Calculated properties

reaction of the HF2⁻ anion with Si(OH)3–OSi(OH)3 (model compound for SiO2) that cleaves the Si–O linkage in water, associative pathway, 3 additional explicit waters, etchant concentration 1 mol/L; ωB97M-V/SMD//B3LYP-D4 (remark: this method missed its lab check); gas-phase electronic part of the Gibbs energy barrier at 25 °C 67.0 kJ/mol; continuum solvation part of the Gibbs energy barrier at 25 °C -24.8 kJ/mol; zero-point part of the Gibbs energy barrier at 25 °C 0.4 kJ/mol; thermal enthalpy part of the Gibbs energy barrier at 25 °C -4.1 kJ/mol; entropic (-TΔS) part of the Gibbs energy barrier at 25 °C 8.4 kJ/mol
aqueous cleavage of the Zn-O bond of Zn(OH)(H2O)2-OIn(OH)2(H2O) (a cluster model of an oxide of In, Ga, Zn or Sn, such as IGZO or ITO) by F⁻, 3 additional explicit water molecules, 1 M etchant, pathway in which the metal first binds the incoming group; ωB97M-V/SMD//B3LYP-D4 (remark: this method missed its lab check; the metal has fewer neighbors than in many solids, so may react far more easily than its film; the metal may hold too few waters; ωB97M-V's barriers on metals are below measured ones; forms with a further bridge, which can be much lower, were left out); gas-phase electronic part of the Gibbs energy barrier at 25 °C 72.6 kJ/mol; continuum solvation part of the Gibbs energy barrier at 25 °C -32.4 kJ/mol; zero-point part of the Gibbs energy barrier at 25 °C -2.2 kJ/mol; thermal enthalpy part of the Gibbs energy barrier at 25 °C 0.2 kJ/mol; entropic (-TΔS) part of the Gibbs energy barrier at 25 °C -3.6 kJ/mol
Si–O bond-breaking reaction of the SiO2 model cluster Si(OH)F2-OSiH3 with AcOH in water, associative pathway, 3 additional explicit waters, etchant concentration 1 mol/L; ωB97M-V/SMD//B3LYP-D4 (remark: this method missed its lab check); gas-phase electronic part of the Gibbs energy barrier at 25 °C 8.9 kJ/mol; continuum solvation part of the Gibbs energy barrier at 25 °C 8.3 kJ/mol; zero-point part of the Gibbs energy barrier at 25 °C 3.2 kJ/mol; thermal enthalpy part of the Gibbs energy barrier at 25 °C 0.9 kJ/mol; entropic (-TΔS) part of the Gibbs energy barrier at 25 °C 51.6 kJ/mol
aqueous cleavage of the Ga-O bond of [Ga(OH)3-OSi(OH)3]⁻ (a cluster model of a silicate of Ga) by HF with H3O⁺, 3 extra explicit H2O, [preassociated etchant] = 1 M, via initial coordination of the entering group to the metal; ωB97M-V/SMD//B3LYP-D4 (remark: this method missed its lab check; the metal has fewer neighbors than in many solids, so may react far more easily than its film; the metal may hold too few waters; ωB97M-V's barriers on metals are below measured ones; forms with a further bridge, which can be much lower, were left out); gas-phase electronic part of the Gibbs energy barrier at 25 °C 39.2 kJ/mol; continuum solvation part of the Gibbs energy barrier at 25 °C -2.9 kJ/mol; zero-point part of the Gibbs energy barrier at 25 °C -7.1 kJ/mol; thermal enthalpy part of the Gibbs energy barrier at 25 °C -0.5 kJ/mol; entropic (-TΔS) part of the Gibbs energy barrier at 25 °C -0.8 kJ/mol